Calculated properties

r²SCAN+rVV10 predicts that monoclinic GaTlI₄ (P2₁/c) (remark: without LO-TO splitting) has a highest zone-center phonon of 227 cm-1.
r2SCAN predicts that HfTi2O (Cmmm) has a superconducting temperature at other mu star (0.10) of 0.10 K and a superconducting temperature at other mu star (0.16) of 0.00 K.